Calculated properties

We ran DFT (PBE) on ordered Sn$_{0.0625}$Ge$_{0.0625}$Si$_{0.875}$ (P$\bar{4}$m2) and found that its formation energy is 0.0 eV per atom.
We ran PBE+U on LiLa$_{4}$CoO$_{8}$ (Cmmm) and found that its largest spin moment on one atom is 1.830 μB.
We ran MS2 on CsLuC$_{2}$O$_{6}$ (C2/c) and found that its electron effective mass is 1.07 electron masses.
When Na2YSe2F (Cmmm) is calculated with SevenNet-0 (machine-learned potential), the bulk modulus is 49 GPa.
We ran DFT (PBE) on Ca8ZnCdO10 (R-3m) and found that its volume is 14 Å³ per atom.
We ran PBE0 on zinc-blende CdTe (F-43m) (-2% biaxial strain in the (001) plane) and found that its computed smallest direct gap is 2.051 eV. As measured, unstrained CdTe (cubic, F-43m) has a band gap of 1.45 eV.
We ran PET-OMat-S (machine-learned potential) on K$_{3}$BaSe$_{2}$Br (P4/mmm) (remark: without LO-TO splitting) and found that its highest zone-center phonon is 125 cm⁻¹.
When TaIrCo$_{2}$ (P4/mmm) is calculated with r²SCAN+rVV10, the lowest optical phonon at the zone centre (negative if imaginary) is 131.6 cm⁻¹.
We ran DFT (PBEsol) on PbB$_{2}$GeO$_{6}$ (R$\bar{3}$) ((0001) in-plane biaxial strain of -1.5%) and found that its strain normal to the (0001) plane is 2.085 %.
When TiTaN$_{2}$ (P4/mmm) ((001) in-plane biaxial strain of +1%) is calculated with AM05 (remark: doubtful), the energy relative to the unstrained cell is 4.458 meV/atom.
We ran rev-vdW-DF2 on PtSSe (P3m1) (P3m1 ordering, 38% unlike pairs) (remark: doubtful: it includes the strain energy of another functional's geometry) and found that its energy relative to the P3m1 order with 25% unlike pairs is 5.165 meV/atom.
When InGa$_{4}$P$_{3}$As$_{2}$ (R3m) is calculated with DFT (PBE), the electron effective mass is 0.10 electron masses.
We ran HSE03 on SnGeSi4 (P-1) (-1.5% uniaxial strain along [010]) and found that its computed smallest direct gap is 1.253 eV.
When IrCu$_{7}$ (P4/mmm) (uniaxially strained by +1.5% along [110]) is calculated with DFT (PBEsol), the mean transverse strain is -0.548 %.
We ran DFT (PBE) on Ti2TaPd3Ge3 (Amm2) (+3% biaxial strain in the (100) plane) and found that its density of states within about 0.2 eV of the Fermi level is 0.583 states/eV per atom, its energy relative to the unstrained cell is 15.58 meV/atom and its mean in-plane stress, positive in tension is 4.451 GPa.
When manganese silicon nitride (MnSiN$_{2}$) (Pna2$_{1}$) ((001) biaxial strain, ε$_{∥}$ = +3.6%, ε$_{⊥}$ = 0) is calculated with DFT (PBEsol), the mean distance to the nearest neighbour is 1.856 Å, the shortest distance from Mn to its first shell of neighbours is 2.109 Å and the longest distance from Mn to its first shell of neighbours is 2.153 Å.
We ran DFT-LDA on Hf$_{2}$CS MAX phase (P6$_{3}$/mmc) (remark: doubtful) and found that its density of states within about 0.2 eV of the Fermi level is 0.183 states/eV per atom.
When CaCdF$_{4}$ (P4/mmm) ((100) biaxial strain, ε$_{∥}$ = +1.6%, ε$_{⊥}$ = 0) is calculated with GW (G0W0 from PBEsol), the computed smallest direct gap is 6.997 eV.
We ran HSE06@PBE on Hf3Ge3N8 (P-6) and found that its computed smallest direct gap is 2.911 eV.
We ran SevenNet-0 (machine-learned potential) on Ag$_{3}$Cu$_{3}$Sn$_{2}$ (Pm) (remark: doubtful: it relaxed to a cell whose proportions differ from the given one's by over 8%) and found that its volume is 17 Å³ per atom.
We ran DFT (PBEsol) on Cu2Mn2AsSb (P4mm) (+2.4% uniaxial strain along [001]) (remark: not the ground state) and found that its lattice constant a is 3.749 Å, its lattice constant c is 6.474 Å, its density is 7.915 g/cm³, its mean distance to the nearest neighbour is 2.538 Å, its shortest distance from Mn to its first shell of neighbours is 2.430 Å and its longest distance from Mn to its first shell of neighbours is 2.983 Å.
When Nb$_{4}$AlC$_{3}$ (P6$_{3}$/mmc) (+1.5% strain along the [1$\bar{1}$00] axis, no transverse cell relaxation) is calculated with DFT (PBEsol), the mean distance to the nearest neighbour is 2.274 Å, the shortest distance from C to its first shell of neighbours is 2.153 Å and the longest distance from C to its first shell of neighbours is 2.256 Å.
We ran PET-OMat-S (machine-learned potential) on Sb$_{3}$B$_{5}$N$_{8}$ (P3m1) (remark: doubtful: it includes the strain energy of another functional's geometry) and found that its formation energy is 0.2 eV per atom.
When La2PdCoSi4 (Amm2) is calculated with MACE-MPA-0 (machine-learned potential), the volume is 19 Å³ per atom.